CaHfS3 (calcium hafnium sulfide) (space group Cmcm) was studied in r2SCAN+rVV10, where its effective mass of electrons equals 0.42 m0. Within r²SCAN, Ag2Ga2Se3S (space group C2) is found to have an effective mass of electrons of 0.13 m0. Within r2SCAN+rVV10, LiHoS2 (space group R-3m) is found to have an effective mass of electrons of 0.45 m0. Within r²SCAN, TlFeSe2 (space group I-4m2) is found to have an effective mass of electrons of 1.82 m0. Within r²SCAN, SrMnZnAs2 (space group P3m1) is found to have an effective mass of electrons of 0.72 m0. MgWN2 (space group P63/mmc) was studied in r²SCAN, where its effective mass of electrons equals 0.52 m0. Within r2SCAN+rVV10, β-zirconium nitride iodide is found to have an effective mass of electrons of 0.84 m0. Within r²SCAN, CsBiO2 (space group C2/c) is found to have an effective mass of electrons of 1.06 m0. Within r2SCAN+rVV10, K2AgAsCl6 (space group Fm-3m) is found to have an effective mass of electrons of 0.36 m0. Within r2SCAN+D4, GeSb2Te4 (space group R3m) is found to have an effective mass of electrons of 0.27 m0. cubic sodium tantalate (space group Pm-3m) was studied in r2SCAN+rVV10, where its effective mass of electrons equals 0.45 m0. KSnSeCl (space group Pmn21) was studied in r2SCAN+rVV10, where its effective mass of electrons equals 0.25 m0. TlCrF4 (space group P4/mmm) was studied in r²SCAN, where its effective mass of electrons equals 1.13 m0. magnesium aluminate spinel was studied in r²SCAN, where its effective mass of electrons equals 0.40 m0. NbS2BrCl (space group Cm) was studied in r2SCAN+D4, where its effective mass of electrons equals 1.20 m0. Within r2SCAN+rVV10, MoO2Br2 (molybdenum dibromide dioxide) (space group Cc) is found to have an effective mass of electrons of 1.07 m0. PbSb2O6-type strontium metaantimonate (space group P-31m) was studied in r²SCAN, where its effective mass of electrons equals 0.43 m0. Within r²SCAN, Bi2S2IBr (space group Pmm2) is found to have an effective mass of electrons of 0.22 m0. α-quartz SiO2 (space group P3221) was studied in r²SCAN, where its effective mass of electrons equals 0.50 m0. In experiments on SiO2 (amorphous), the electron mass is 0.5 m_e (film, tunnelling effective mass, thermally grown thin oxide, Fowler-Nordheim tunnelling). Within r²SCAN, TlAlO2 (space group I-42d) is found to have an effective mass of electrons of 0.61 m0. HgIn2Se4 (mercury indium selenide) (space group Pc) was studied in r2SCAN+rVV10, where its effective mass of electrons equals 0.12 m0. Within r2SCAN+rVV10, KSnP (space group P63mc) is found to have an effective mass of electrons of 0.37 m0. Within HSE06 with spin-orbit coupling where it matters, InAlTe3 (space group Cc) is found to have an effective mass of electrons of 0.32 m0. CaTiN2 (space group P63/mmc) was studied in r2SCAN+rVV10, where its effective mass of electrons equals 0.38 m0.